Simulation summary

| Crystal | System | Theory | Remark | Result |
|---|---|---|---|---|
| SiH3SiH2SiH2 adsorbed on Si-terminated tetragonal MoSi2(112) precovered with 1.8 C6H6 per nm² | 1.65 nm² cell | rev-vdW-DF2 | an adsorbed state may be short-lived | minimum Si(ads)-Si(surf) bond distance 2.37 Å; maximum Si–H bond distance in the adsorbate 1.51 Å; maximum Si-Si bond length within the adsorbate 2.36 Å |
| SiBr₂I₂* on Si-terminated Mo₅Si₃(110) | - | rev-vdW-DF2 | - | minimum Si(ads)-Si(surf) bond distance 2.58 Å; nearest surface Mo distance from adsorbate I 2.81 Å; d_Br–Si of the adsorbed species 2.31 Å; d_Si–I of the adsorbed species 2.80 Å |
| SiH₂I adsorbate on Si-terminated TaSi₂(101̄2) bearing 9.2 Cl atoms nm⁻² | lateral cell area: 1.53 nm² | rev-vdW-DF2 | the surface itself rearranges; the layer rearranges into a higher form than its reference, and a lower one may exist; the layer has a lower arrangement that the search missed; may include a further rebuilding of the surface; the layer is metastable | minimum Si(ads)-Si(surf) bond distance 2.39 Å; d_Si–H of the adsorbed species 1.49 Å; d_Si–I of the adsorbed species 2.46 Å |
| SiH2I adsorbed on Si-terminated PtSi(011) (axes b < a < c) precovered with 3.8 CH3 per nm² | 1.58 nm² cell | rev-vdW-DF2 | - | minimum Si(ads)-Si(surf) bond distance 2.34 Å; maximum Si–H bond distance in the adsorbate 1.50 Å; d_Si–I of the adsorbed species 2.50 Å |
| SiH₂I adsorbate on the silicon-terminated (111) face of NiSi₂ already covered by 15.6 additional silicon atoms per square nanometer | lateral cell area: 1.15 nm² | rev-vdW-DF2 | the surface itself rearranges; the layer rearranges into a lower form than its reference | minimum Si(ads)-Si(surf) bond distance 2.35 Å; d_Si–H of the adsorbed species 1.49 Å; d_Si–I of the adsorbed species 2.49 Å |
| SiH₂I adsorbate on Si-terminated Mo₃Si(110) bearing 5.9 I atoms nm⁻² | lateral cell area: 1.35 nm² | rev-vdW-DF2 | - | minimum Si(ads)-Si(surf) bond distance 2.31 Å; nearest surface Mo distance from adsorbate Si 2.77 Å; nearest surface Mo distance from adsorbate H 1.89 Å; maximum Si–H bond distance in the adsorbate 1.61 Å; d_Si–I of the adsorbed species 2.48 Å |